Computed values

Crystal	Symmetry	System	Functional	Remark	Result
Ru4Ag2Cu5Ni	Cm	-	PET-OMat-S (machine-learned potential)	-	E_f 0.4 eV/atom
LaInZnTeSe₂	Pm	-	HSE06	-	E_f -1.2 eV/atom
RhPd	P-3m1	(10-11) slab, 9.1 Å thick film	LDA	-	density of states within about 0.2 eV of the Fermi energy 1.940 states/eV per atom
TaV₂Si₆	C222	(001) slab, 12.8 Å thick film	HSE06	doubtful: it includes the strain energy of another functional's geometry	surface energy 2.4 J/m²
Hf₂NbSb	P4/mmm	Nb-site Zr, 1-in-8 replacement	PBEsol	-	substitution energy -0.1 eV
HfNi₂Si₂	I4/mmm	Hf-site Mg, 1-in-5 replacement	HSE06	-	substitution energy 2.2 eV
Al₂CS	I-42d	-	PET-OMat-S+D3(BJ) (machine-learned potential)	without LO-TO splitting	highest-frequency Γ mode without LO–TO splitting 768 cm^-1
Mg₂Zn₃S₄Se	Cm	neutral S monovacancy (site 4 of 4), 30-atom host supercell, chemical potentials taken from the elemental phases	SevenNet-0 (machine-learned potential)	-	E_form 4.2 eV
CdZn2Te3	C2221	neutral Zn vacancy (site 2 of 2), 24-atom cell, from the pure elements	MACE-MPA-0 (machine-learned potential)	-	E_form 1.6 eV
wurtzite-derived CdGeN₂	-	-	PBEsol	-	atomic volume 13 Å3/atom
ZrCo₂P₂	P-3m1	-	SevenNet-l3i5 (machine-learned potential)	-	incompressibility 172 GPa
LaAuAs	P3m1	-	PET-OMAD-S (machine-learned potential)	-	lowest ω_opt(Γ) (< 0 if imaginary) 59.14 cm^-1